First-principles data

* Zr at the bcc Mo Σ13 (431)[-111] symmetric tilt boundary, one solute atom per 1.01 nm²: RPBE (remark: the same calculation in r2SCAN missed its lab check) E_seg at the most favorable segregation site, relative to a substitutional site in bulk Mo (negative if bound) -0.84 eV